DFT results

HfTaWB2 in P4/mbm by DFT (PBEsol) -> formation energy -0.69 eV per atom
InMoS₃ in P312, No. 149 by hybrid DFT (HSE06) -> calculated band gap 1.26 eV
Er₂MoO₆ in P2/c, No. 13 by DFT (r2SCAN) (remark: 4f moments left out) -> net magnetic moment 0.00 μB per atom
Ca₂RuC₁₈H₁₈Br₆ in P3̄, No. 147 by hybrid DFT (HSE06) -> calculated band gap with spin-orbit coupling 2.16 eV
Mg2NiO3 in P-3m1, (10-12) surface by DFT (r2SCAN) -> surface energy 1.10 J/m²
MgGeTeO6 in P42nm by hybrid DFT (HSE06) -> calculated band gap 3.10 eV
HgInPb₃Bi(101̄0) surface in P6̄, No. 174 by DFT (LDA) -> surface energy 0.47 J/m²
BeMo₃Se₄ in P1, No. 1 by DFT (r2SCAN) -> volume 19.7 Å³ per atom
LiMgTa₂O₄F in P6̄c2, No. 188 by DFT (r2SCAN) -> net magnetic moment 0.00 μB per atom
TaW₃(211) surface in Fm3̄m, No. 225 by DFT (r2SCAN) -> work function 4.18 eV
M-type LuTaO4 in C2/c, (010) surface by DFT (r2SCAN) -> ionization potential 8.03 eV
SrCeCu2O4 in C2/m by r2SCAN+U -> net magnetic moment 0.00 μB per atom
Sn2Sb2Se5 in P-3m1 by DFT (r2SCAN) -> shear modulus 18 GPa, Young's modulus 44 GPa
KNaLiAs in R3m, No. 160 by DFT (PBEsol) -> net magnetic moment 0.00 μB per atom
Mg₄RhPd₆As₆ in Im3̄m, No. 229, spin-orbit: if heavy by isotropic Eliashberg theory in r2SCAN -> superconducting temperature by isotropic Eliashberg theory 0.9 K
La₃Ga₅O₁₂ in Ia3̄d, No. 230, temperature: 300 by DFT (r2SCAN) -> share of the heat-carrying phonons' scattering that is by four-phonon collisions at 300 K by the Boltzmann equation in r2SCAN 3.1 %
HfVO₃ in Cmcm, No. 63 by r2SCAN+U -> largest atomic moment 2.17 μB, magnetisation 0.00 T, lead of parallel spins over the best other order -269 meV per magnetic atom
In₂BiTe in R3̄m, No. 166 by DFT (r2SCAN) -> net magnetic moment 0.00 μB per atom
Rb3BaYZrSb4 in P1 by DFT (r2SCAN) -> volume 43.9 Å³ per atom
corundum-type In₂O₃(0001) surface by DFT (r2SCAN) -> surface energy 1.36 J/m²
CaPdO3 in Cmcm, temperature: 300 by DFT (r2SCAN) -> lattice thermal conductivity in its best direction at 300 K by the Boltzmann equation in r2SCAN 38.97 W/(m K), mean lattice thermal conductivity with one isotope of each element at 300 K by the Boltzmann equation in r2SCAN 24.99 W/(m K), share of the heat-carrying phonons' scattering that is by four-phonon collisions at 300 K by the Boltzmann equation in r2SCAN 4.6 %, free path beyond which half of the heat is carried at 300 K by the Boltzmann equation in r2SCAN 38.2 nm, lattice thermal conductivity along a at 300 K by the Boltzmann equation in r2SCAN 38.97 W/(m K), lattice thermal conductivity along b at 300 K by the Boltzmann equation in r2SCAN 12.76 W/(m K)
Rb₃Au₇ in Cmmm, No. 65 by phonons alone in r2SCAN, at 300 K -> mean free path of electrons at 300 K in r2SCAN 10.8 nm
Li5Cu2Si2 in P-3m1, (10-11) surface by DFT (r2SCAN) -> surface energy 0.67 J/m²
Ge3Te2Cl6 in P21/c by r2SCAN+rVV10 -> net magnetic moment 0.00 μB per atom